DFT results

Crystal	Space group	System	Method	Remark	Result
BaAsF	#63	-	optPBE-vdW	doubtful: it includes the strain energy of another functional's geometry	formation energy -2.50 eV/atom
Cs₄SSe	#166	-	DFT-LDA	-	theoretical widest gap near the Fermi level 1.607 eV; theoretical gap between filled and empty levels 1.607 eV
Nb₈Ir(010) surface	#69	thickness t = 9.7 Å	HSE06 hybrid DFT	-	work function 3.86 eV
TaAsTe(001) surface	#71	thickness t = 6.4 Å	BLYP	doubtful	density of states within about 0.2 eV of the Fermi level 0.614 states/eV per atom
Si5C	Cmc21	-	OFR2	-	density of states within about 0.4 eV of the Fermi level 0.080 states/eV per atom
Mo₂V₂STe₇	#156	In substitutional on vanadium (In_V) (6-fold site), 1 out of 6	PBEsol+DMFT	-	largest lasting moment of a d shell in the paramagnet 1.474 μB; largest instantaneous moment of a d shell 2.327 μB
MnFe₂Ni₃	#12	-	r2SCAN meta-GGA	-	shortest distance between two atoms 2.483 Å
In3P2As	Pm	Sb substituting for P (site 3 of 4), 6.25% Sb	mBEEF	-	theoretical widest gap near the Fermi level 0.609 eV; theoretical gap between filled and empty levels 0.609 eV
IrCo	P-6m2	(11-20) surface, 7.9 Å film	HISS	-	theoretical band gap 0.00 eV
Y₈Ge₅Sn	#82	neutral Sn-on-Ge antisite defect (SnGe) (site 1 of 2), supercell size: 28 atoms	DFT-LDA	-	density of states within about 0.4 eV of the Fermi level 0.455 states/eV per atom
Sr₂CoAuN	#123	Fe substitutional on Au (FeAu), 1 out of 6	DFT (PBEsol)	-	density of states within about 0.4 eV of the Fermi level 0.559 states/eV per atom; spin polarisation near the Fermi level -22.80 %; net spin moment of the cell 2.696 μB; largest spin moment on one atom 2.896 μB
Mg₃Y₃Cu₂Ga	#189	Li substitutional on Mg (LiMg), 1 out of 9	r2SCAN meta-GGA	-	density of states within about 0.4 eV of the Fermi level 0.659 states/eV per atom